First-principles data

r2SCAN gives C18H10O3S3 in P-1 an Eg (r2SCAN, no SOC) of 1.25 eV.

r2SCAN predicts that RuW2Te4 in P1 has an Eg (r2SCAN, no SOC) of 0.25 eV.